First-principles data

ZrN in P63/mmc | PET-OMAD-S (machine-learned potential) (remark: without LO-TO splitting) | highest optical phonon frequency at Γ: 631 cm^-1